formula  symmetry  method  calculated band gap [eV]
Cr2AcKO8  P-3m1  HSE06 hybrid DFT  4.3